First-principles data

Si dangling bond (backed by two Ge and one O) with added SH near the interface of HfO2/SiO2 on Si0.75Ge0.25(001) strained to Si, 0.4 Å into the Si0.75Ge0.25 from interface 4, the lower (001) face of Si0.75Ge0.25 against SiO2 / HSE06 (remark: one site in one model) / net spin moment (charge state 0) 0.00 μB
gas-phase reaction Mo(cyclo[CH2CHCHCHCHCHCH])(CO)2 + Si(NH2)4 → MoH(cyclo[CH2CHCHCHCHCHCH])(NHSi(NH2)3)(CO)2, second reactant: a molecular model of an amino group; surface modeled: silicon nitride / ωB97X-D3(BJ) / reaction entropy at 298 K and 1 bar -179.8 J/(mol K) / zero-point contribution to the reaction enthalpy -2.2 kJ/mol
SiF4 adsorbed on hydroxylated monoclinic HfO2(-111), with 2.3 terminal OH, 2.3 bridging OH and 2.3 H2O per nm², coverage 0.76 per nm², intact / RPBE-D3//r2SCAN+rVV10 (remark: not checked against measurements; a bond of the surface opens) / adsorption energy (negative if bound) -1.16 eV
hexagonal Ti5Si3 (P6_3/mcm, hexagonal), migration of the oxygen interstitial, in the fastest direction, along [001], under 1 bar of O2, as if the solution stayed dilute and no compound formed / r2SCAN + harmonic transition-state theory (remark: not checked against measurements; beyond the dilute limit, so only a formal value) / log10 of the permeability in atoms/(m s) (100 °C) 59.0 / log10 of the permeability in atoms/(m s) (400 °C) 40.3 / log10 of the permeability in atoms/(m s) (800 °C) 31.7
Si-I, hafnium interstitial (Hf_i), net spin 3 μB at charge +1 and 2 μB at charge 0 / HISS (remark: the spin is unsure; this method missed its lab check) / transition level above valence band (+1/0) 1.16 eV / transition level below conduction band (+1/0) 0.26 eV [experimental value: Si (Fd-3m): defect level below the conduction band = 0.4 eV (single crystal, for Hf, donor, interstitial, DLTS)]
cubic Mo3Si (Pm-3n, cubic), molybdenum vacancy (VMo) / r2SCAN + defect scattering theory (remark: not checked against measurements) / residual resistivity in the dilute limit 21.7 μΩ cm per at.%
a-HfO2 on a-InGaZn4O7, Hf atom (bonded to 5 O at 2.02 to 2.42 Å and 1 N at 2.16 Å; bonded to the added N; 0.3 Å into the amorphous HfO2 from the interface) at an O vacancy with added NH (charge 0; 1.2 Å into the amorphous InGaZn4O7 from the interface) in a stack / PBEsol ΔSCF on HSE06 geometries (remark: atoms' shifts narrowly missed their lab check; one small model of the interface; the frozen core made Hf's shifts 21% too large in test molecules) / core-level Hf 4f binding-energy shift (relative to the same atom without the defect) -0.09 eV / initial-state part of the Hf 4f shift (relative to the same atom without the defect) -0.03 eV / final-state (screening) part of the Hf 4f shift (relative to the same atom without the defect) -0.06 eV
tetragonal SrTiO3 (I4/mcm, tetragonal), copper dopant on a titanium site (CuTi), charge -1, spin 1, about C1 symmetry, nucleus: O with 1 Ti at 1.88 Å, 1 Cu at 1.99 Å and 3 Sr at 2.65 to 2.73 Å, 1.99 Å from the atom with the most spin, mean of 3 alike / PBEsol on HSE06 geometries (remark: some of the distortion may be the host's own) / isotropic ¹⁷O hyperfine coupling a -25.1 MHz / axial ¹⁷O hyperfine coupling b (A∥ = a + 2b) -10.6 MHz / quadrupole coupling eQVzz/h of ¹⁷O -3.29 MHz / net spin on the atom (in its Voronoi cell) 0.129 electrons